| formula | space group | functional | thermoelectric power of the undoped crystal parallel to the a axis at 900 K [μV/K] | undoped c-axis Seebeck coefficient at 900 K [μV/K] |
|---|---|---|---|---|
| YInS2 | R3m, No. 160 | HSE06 + spin-orbit coupling | 63 | 728 |